Simulation summary

TASK predicts that near-interface C_Si in SiO$_2$/4H-SiC (polar faces) (0.8 Å into the 4H-SiC from interface 1, the Si face, (0001), of 4H-SiC against SiO2, at a site bonded to 3 C + 1 O) (remark: one site in one model; not converged with the cell's size; the same calculation in HSE06 missed its lab check) has a defect level (0/-2) above E$_V$ of 4H-SiC of 2.56 eV.
HSE06 predicts that a near-interface Si dangling bond with three C back-bonds at Al$_2$O$_3$/4H-SiC(0001) (in the 4H-SiC, 0.9 Å away from interface 1 with Al$_2$O$_3$, Si face (0001)) (remark: one site in one model; this method failed its lab check) has a defect level (+1/0) above E$_V$ of 4H-SiC of 1.66 eV and a defect level (0/-1) above E$_V$ of 4H-SiC of 2.52 eV.